Calculated properties

The neutral V<sub>S</sub> defect in Pt3 S4 Te2 (C2/m, #12) (27-atom cell) was studied in r²SCAN, where its theoretical gap between filled and empty levels equals 0.000 eV. The (001) surface of ZrP2O7 (Pnnm) (5.4 Å film) was studied in GGA-PBEsol, where its surface energy equals 0.94 J/m2. Within GGA-PBEsol, Cu2 Ge1 La2 Sn1 (P-6m2, #187) is found to have a density of states within about 0.4 eV of the Fermi level of 0.505 states/eV per atom. Within GGA-PBEsol, Ca1 Ga2 Ni2 (100) (I4/mmm, #139) (6.1 Å film) is found to have a work function of 4.02 eV. Hf3 La1 Y3 (Amm2, #38) was studied in r2SCAN+SOC, where its density of states within about 0.4 eV of the Fermi level equals 1.337 states/eV per atom. Al1 Co2 Ni1 Pt2 (C2/m, #12) was studied in HSE, where its net magnetic moment equals 0.85 μB/atom. A (110) film of Ag1 B1 Se2 (about 8 Å thick (on the ordered crystal's own axes)) was studied in sX-LDA, where its ionization energy equals 6.11 eV. As2 Ba1 Li4 (R-3m, #166) was studied in r²SCAN, where its formation energy equals -1.00 eV/atom. Au1 Ni1 Pt3 Sc1 (R3m, #160) was studied in PBEsol+DMFT, where its largest lasting moment of a d shell in the paramagnet equals 0.233 μB, its largest instantaneous moment of a d shell equals 1.047 μB and its mass enhancement of the quasiparticles equals 1.310. Within SevenNet-l3i5 (machine-learned potential), Cr1 Ta4 (100) (I4/m, #87) (10.8 Å film) is found to have a surface energy of 2.41 J/m2. Within HSE, B4 C2 S1 Se1 (I-4, #82) is found to have a median energy of the optical transitions of 8.362 eV and an energy of mixing from B2CS and B2CSe in the I-42d structure of 14.58 meV/atom. A (010) film of Pd3 Te2 (about 11 Å thick) was studied in HSE, where its theoretical band gap equals 0.00 eV. F14 In6 Se1 Te1 (Cm, #8) was studied in DFT-LDA (remark: doubtful: it includes the strain energy of another functional's geometry), where its energy of mixing from In3SeF7 and In3TeF7 in the P3m1 structure equals 1.160 meV/atom. Mo1 Ni5 (P-62m, #189) was studied in r²SCAN, where its density of states within about 0.2 eV of the Fermi level equals 1.109 states/eV per atom. Within r²SCAN, Br1 Cl3 Cs2 Mg1 (Immm, #71) is found to have a volume of 33.2 Å³/atom. Po6Bi2As4Se3 (C2/m) was studied in SCAN+rVV10 (remark: doubtful: it includes the strain energy of another functional's geometry), where its formation energy equals 0.00 eV/atom.